Calculated properties

crystal, space group, case, theory, remark, result
pristine InP (110) facet, -, "Si atom (bonded to N and 3 C) of intact adsorbed SiMe3(NMe2), coverage 0.68 per nm²", PBEsol ΔSCF on r²SCAN+rVV10 geometries, not checked against measurements, Si 2p3/2 core-level shift relative to Si bonded to N and 3 C in gas-phase SiMe3(NMe2) 0.17 eV
α-cristobalite SiO₂(101) with 4.9 ≡Si–OH per nm² and 3.7 added HF per nm², -, "recoil ejection of HF from the surface, kick along the outward normal to the group HF as a whole, which has no covalent bonds to the surface and whose F lies 0.45 Å below the highest atom, 1.63 nm² cell at 0 K, one trajectory after a recoil of 1.359 eV, the departing fragment being the kicked atoms with any ligands that hung on them, less any that have broken away", r²SCAN molecular dynamics, "may be off, as the trajectory didn't conserve energy well", m_sph of the departing fragment at t = 14.8 fs 0.00 μ_B; m_sph of the departing fragment at t = 28.3 fs 0.00 μ_B; m_sph of the departing fragment at t = 43.3 fs 0.00 μ_B; m_sph of the departing fragment at t = 59.8 fs 0.00 μ_B; m_sph of the departing fragment at t = 79.3 fs 0.00 μ_B; m_sph of the departing fragment at t = 101.8 fs 0.00 μ_B
hexagonal MoP, #187, "N bound to the Mo vacancy, N next to 3 P and 1 Mo", PBEsol on rescaled r²SCAN geometries, not checked against measurements, "binding energy of interstitial nitrogen to the vacancy excluding ZPE (positive for attraction) 1.26 eV; zero-point-corrected vacancy binding energy E_bind of interstitial N (ZPE from r2SCAN, positive when binding is favorable) 1.29 eV"
gas-phase dissociation Mo(CO)5(thf)⁺ → Mo(CO)4(thf) + CO⁺, -, thf: tetrahydrofuran, ωB97M-V//ωB97X-D3(BJ), not checked against measurements; far from the other functionals, reaction energy for dissociation at 0 K 8.72 eV
amorphous oxide of In and Ga in the atomic ratio 2:1, -, "O atom (bonded to 1 In and 2 Ga; 2.79 Å from the defect) at an O vacancy with one H 2.8 Å away (charge -1; as H on metal; the missing O was bonded to 2 In and 2 Ga; the metals nearest to the vacant site are In at 1.8 Å, Ga at 1.9 Å, In at 2.2 Å, Ga at 2.5 Å and Ga at 3.6 Å)", r2SCAN meta-GGA, "such values missed their lab check; a learned potential made the glass; metals trap two of the electrons, and in HSE06 such forms are almost never as stable as charge +1; includes a lasting rearrangement of the glass", ¹⁷O quadrupolar coupling constant C_Q 4.50 MHz; EFG tensor asymmetry 0.55
A-type La₂O₃, -, "zirconium replacing lanthanum complexed with silicon replacing lanthanum, charge +1, spin 1/2, about Cs symmetry, nucleus: Si with 4 O at 1.64 to 1.70 Å, 1 Zr at 3.09 Å and 2 La at 3.23 Å, part of the defect, 3.09 Å from the atom with the most spin", PBEsol on HSE06 geometries, this charge is never the stable one, atomic spin population (Voronoi partitioning) 0.008 electrons
"a single Nb adatom on bare WC(0001), ending in W", -, -, rev-vdW-DF2, the same calculation in r2SCAN+rVV10 missed its lab check on metal adatoms, adsorption energy relative to the free atom (negative = bound) -6.244 eV
cubic Si, #227, "90° Shockley partial dislocation with an Na interstitial, Burgers vector 1/6⟨112⟩, line along ⟨110⟩, glide plane (111), core structure: glide set, with the single-period reconstruction, one defect per 15.4 Å of line", r2SCAN meta-GGA, -, "shortest interatomic distance from Na in the bulk crystal (charge state +1) 2.51 angstrom; q_Löwdin(Na), bulk, defect charge +1 0.76 e"
Mn monomer at an A step (square microfacet) on Mg(0001), -, -, GGA-PBEsol, "the adatom is metastable, as it's lower once it enters or rearranges the surface", "energy change for attachment to the step from the lower terrace, relative to the terrace site -0.892 eV"
"GeF₃-NH₂ + H₃PO₄ reaction in water (Ge–N cleavage, cluster model of an oxidized Ge nitride surface)", -, "3 further explicit waters, etchant at 1 mol/L, an alternative to the lowest path found, associative path", LC-ωPBE-D3(BJ)/SMD//B3LYP-D4, "this method missed its lab check; rough, as a constrained structure stands in for a saddle", activation free energy at 25 °C (largest rise from the reactants or any earlier minimum) 93.5 kJ/mol
monoclinic HfO₂, -, "nickel in an interstitial position, net spin 1 μB at charge +1 and 0 μB at charge 0", HISS, a lower electronic state was found; such values missed their lab check, "E_rel (q = +1, from the q = 0 geometry) 1.84 eV; E_rel (q = 0, from the q = +1 geometry) 2.10 eV"
α-Al₂O₃, -, "hafnium replacing aluminum complexed with fluorine replacing oxygen, in its lowest form at each charge", r2SCAN meta-GGA, the supercell may bias an open shell's anisotropy; not checked against measurements, "lowest principal value of the defect elastic dipole, q = +1, Fermi energy at the valence-band maximum (expansion positive) 11.6 eV; median eigenvalue of Pij for q = +1 and EF = Ev (positive = lattice expansion) 18.0 eV; largest principal value of the elastic dipole tensor in charge state +1 with the Fermi level at the VBM (positive for lattice expansion) 35.6 eV"
zinc-blende ZnS, F-43m, interstitial Cl, DD-RSH-CAM, -, dNN(Cl–S) at q = +1 2.07 angstrom; dNN(Cl–Zn) at q = -1 2.34 angstrom
zinc-blende GaAs, F-43m, "B on Ga's site next to a vacancy of Ga, charge -1, spin 1, about Cs symmetry, nucleus: Ga with 4 As at 2.44 to 2.50 Å, 4.32 Å from the atom with the most spin, mean of 2 alike", PBEsol on HSE06 geometries, the isotropic part lacks core polarization, isotropic hyperfine parameter a(⁶⁹Ga) -4.19 MHz; axial hyperfine coupling constant b of ⁶⁹Ga (with A∥ = a + 2b) 0.91 MHz
SiH₃ adsorbed at Rh(111) with 2.5 nm⁻² of pre-adsorbed Me-amd, -, "1.57 nm² cell, Me-amd: N,N'-dimethylacetamidinate", rev-vdW-DF2, a bond is so stretched that an adsorbate may be little more than its pieces, "shortest adsorbate-to-substrate Si–Rh bond distance 2.26 angstrom; shortest adsorbate-to-substrate H–Rh bond distance 1.62 angstrom; r_max(Si–H), adsorbate-internal bonds 1.79 angstrom"
ordered Hf₀.₅Zr₀.₅O₂, #7, "magnesium replacing hafnium complexed with carbon replacing oxygen, polar orthorhombic phase, Hf and Zr in alternate (001) planes, charge -1, spin 1/2, on the O site with 2 Hf and 1 Zr at a mean 2.11 Å, about C1 symmetry", DD-PBE0 on HSE06 geometries, -, net unpaired spin on all carbon atoms combined 0.61 electrons; net unpaired spin on all hafnium atoms combined 0.06 electrons; net unpaired spin on all magnesium atoms combined 0.01 electrons; net unpaired spin on all oxygen atoms combined 0.25 electrons; net unpaired spin on all zirconium atoms combined 0.07 electrons